First-principles data

Crystal  Theory  Remark  Result
3C-Ag(100)/tetragonal La2O2Te(101) interface, coincidence cell 3  r²SCAN+rVV10  this method failed a lab check: work of separation  work of separation W_sep 0.668 J/m²
A15 W(100)/SiC(100) (F-43m) interface  r²SCAN+rVV10  -  shortest film–substrate distance 2.04 Å
tetragonal Cu2ZnGeS4(001)/anosovite-type Ta3N5(110) interface  r²SCAN+rVV10  -  work of separation W_sep 0.811 J/m²; shortest film–substrate distance 1.98 Å; interface dipole potential 0.356 eV
P4/nmm BiOCl(001) on P42/mnm SnO2(100)  r²SCAN+rVV10  -  work of separation W_sep 0.221 J/m²; shortest film–substrate distance 2.98 Å; interface dipole potential -0.277 eV
Er3Si5 on Ge(111)  DFT-r2SCAN  -  interfacial energy σ -0.0974 J/m²
tetragonal ZrS(001)/cubic BaS(100) interface  r²SCAN+rVV10  -  shortest film–substrate distance 2.86 Å; interface dipole potential 0.735 eV
hexagonal WSe2(0001)/orthorhombic Ca3SiO(110) heterointerface  r²SCAN+rVV10 with HSE06 band edges  -  VBO (film relative to the substrate) -1.09 eV; CBO (film relative to the substrate) -0.224 eV
cubic AlP(110)/tetragonal CuInS2(110) heterointerface, coincidence cell 2  r²SCAN+rVV10 with HSE06 band edges  -  VBO (film relative to the substrate) -0.494 eV; CBO (film relative to the substrate) 0.583 eV